Simulation summary

Tc_i in diamond cubic Si [Fd-3m, cubic] (-1 charge state, spin-1, nearly tetrahedral (T_d)) was studied in r2SCAN on HSE06 geometries (remark: sensitive to the k-mesh), where its total spin population on the Si atoms equals 1.21 electrons and its total spin population on the Tc atoms equals 0.79 electrons.